First-principles data

## HfZrO4 (Pc), Sr on Hf's site next to Ti on Hf's site, polar orthorhombic phase, Hf and Zr in alternate (001) planes, charge -1, spin 1/2, about C1 symmetry, nucleus: Sr with 8 O at 2.33 to 3.02 Å, part of the defect, 2.33 Å from the atom with the most spin
DD-PBE0 on HSE06 geometries results
remark: this charge is never the stable one; the sign means little, as η is near 1
quadrupole coupling eQVzz/h of ⁸⁷Sr: -34.0 MHz

## tetragonal strontium titanate, Zn_Ti center, charge -1, spin 1/2, about C1 symmetry, nucleus: Sr with 12 O at 2.51 to 2.97 Å, 2.51 Å from the atom with the most spin
DD-PBE0 on HSE06 geometries results
remark: this charge is never the stable one; some of the distortion may be the host's own
quadrupole coupling eQVzz/h of ⁸⁷Sr: -22.0 MHz
net spin on the atom (in its Voronoi cell): -0.004 electrons